Simulation summary

r²SCAN run on Nb2CSe2, Si substituting for C in a sheet, 1 in 9 (remark: doubtful) finished: energy of substitution = 1.75 eV
PBEsol run on IrPt2AgO6 [R3] finished: Hill shear modulus = 20.93 GPa, Young's modulus E in the Hill approximation = 60.32 GPa, C11 = 274.3 GPa, C12 = 193.3 GPa, C13 = 150.1 GPa, C33 = 153.1 GPa
PBEsol run on MgSc3In2, slab model of the (110) surface, approx. thickness 8 Å, Ga instead of the outermost In finished: near-Fermi-level density of states (DOS, window half-width ≈ 0.2 eV) = 1.301 states/eV per atom
r2SCAN+SOC run on VRh5 [Cmmm], (010) surface, 11.2 Å film finished: work function Φ = 4.66 eV
SevenNet-l3i5 (machine-learned potential) run on HfZrNb4Mo2B8 [P2/m] finished: Hill shear modulus = 109.4 GPa, Young's modulus E in the Hill approximation = 282.1 GPa, Γ-point frequency of the computational cell's topmost phonon branch = 658.3 cm-1, E_mix (ref. ZrNb2MoB4 and HfNb2MoB4, both R-3m) = 0.483 meV/atom, ν_VRH = 0.289, isotropic aggregate V_P = 6.998 km/s
LDA run on BaCaGeS4 [P21/m], bromine on the sulfur site (site 1 of 3), 1 out of 16 (remark: doubtful: it includes the strain energy of another functional's geometry) finished: energy of substitution = 0.51 eV
r²SCAN run on škáchaite (CaCoC2O6), neutral calcium antisite on the cobalt site, 40 atoms/cell finished: net magnetic moment of the simulation cell (spin only) = 9 μB, largest local spin magnetic moment μ_spin = 2.662 μB
r2SCAN+D3(BJ)-ATM run on Ca4AuAgN2(010) surface [Amm2], slab thickness = 7.0 Å (remark: doubtful: the gap is so narrow that the bands may be crossed or inverted) finished: theoretical minimum direct energy gap = 0.168 eV
optPBE-vdW run on Cu3AsSe4 [I-42m] finished: near-Fermi-level density of states (DOS, window half-width ≈ 0.4 eV) = 0.496 states/eV per atom
DD-r2SCANH run on Zn6S3Se2Te [P3m1], copper on the zinc site (site 4 of 6), 1 out of 18 finished: theoretical largest spacing between adjacent energy levels near the Fermi level = 1.391 eV, theoretical gap between the highest occupied and lowest unoccupied levels = 0.000 eV
GAM run on Cu3BiO4 [Pm-3n] finished: near-Fermi-level density of states (DOS, window half-width ≈ 0.4 eV) = 0.424 states/eV per atom
PBEsol run on KMnF4 [P21/c], neutral K interstitial, 24-atom cell, from the pure elements finished: formation energy E_f = -0.24 eV
PBEsol run on Co3Ni2Al5, slab model of the (101) surface, ~11 Å thick ({510} of the parent cubic lattice), outermost Al replaced by Cu finished: near-Fermi-level density of states (DOS, window half-width ≈ 0.2 eV) = 0.628 states/eV per atom, spin polarisation near the Fermi level = -26.21 %, largest local spin magnetic moment μ_spin = 1.365 μB
r2SCAN+SOC run on Ba8Rh3Ag [R-3m], neutral silver antisite on the rhodium site, vs. pure elements, 24 atoms/cell (remark: doubtful: it includes the strain energy of another functional's geometry) finished: formation energy E_f = 0.09 eV
r²SCAN run on Ir2Cu2S3O3 [Cm] finished: calculated density = 7.306 g/cm³, mean nearest-neighbour distance = 2.032 Å, unit-cell edge length a = 5.613 Å, lattice constant b = 9.668 Å, c-axis lattice parameter = 6.135 Å, ∠(a, c) of the conventional cell = 116.5 °
r²SCAN run on Ta4Mo2RuCo [R-3m], neutral molybdenum antisite on the tantalum site (next to 3 Co, 4 Mo and 1 Ru), 32 atoms/cell finished: near-Fermi-level density of states (DOS, window half-width ≈ 0.4 eV) = 0.380 states/eV per atom, spin polarisation near the Fermi level = 26.13 %, net magnetic moment of the simulation cell (spin only) = 5.864 μB, largest local spin magnetic moment μ_spin = 1.587 μB
HSE12s+SOC run on SrPd4Si4, (100) film, about 8 Å thick (on the ordered crystal's own axes), with Ni for the outermost Pd finished: near-Fermi-level density of states (DOS, window half-width ≈ 0.2 eV) = 0.176 states/eV per atom
r²SCAN run on Y2Rh3Cu [R-3m], nickel on the copper site, 1 out of 4 finished: near-Fermi-level density of states (DOS, window half-width ≈ 0.4 eV) = 0.704 states/eV per atom
HSE06 run on BeZnS2(100) surface [Pna21], slab thickness = 12.4 Å finished: E_surf = 0.49 J/m2
PBEsol run on In2AlSb3(010) surface [Cm], slab thickness = 11.5 Å finished: near-Fermi-level density of states (DOS, window half-width ≈ 0.2 eV) = 0.436 states/eV per atom
PBEsol run on TiNiSnS3, 2D form finished: near-Fermi-level density of states (DOS, window half-width ≈ 0.4 eV) = 0.352 states/eV per atom
optB88-vdW run on Ca2Pt3Cu [R-3m], Co substituting for Cu, 1 in 4 finished: near-Fermi-level density of states (DOS, window half-width ≈ 0.4 eV) = 0.563 states/eV per atom, spin polarisation near the Fermi level = -14.01 %, net magnetic moment of the simulation cell (spin only) = 2.102 μB, largest local spin magnetic moment μ_spin = 1.499 μB
r²SCAN run on Mg3In2O6 [R3m], zinc on the indium site (5-fold site), 1 out of 6 finished: theoretical largest spacing between adjacent energy levels near the Fermi level = 1.709 eV, theoretical gap between the highest occupied and lowest unoccupied levels = 0.580 eV
HSE12s run on CaAuAs [P-6m2] finished: near-Fermi-level density of states (DOS, window half-width ≈ 0.2 eV) = 0.196 states/eV per atom, mean magnitude of the group velocity on the Fermi surface = 5.095 10⁵ m/s